DFT results

Compound	Space group	Functional	Atomic volume [Å³ per atom]
In5GaP4Sb2	C222	hybrid DFT (HSE06)	28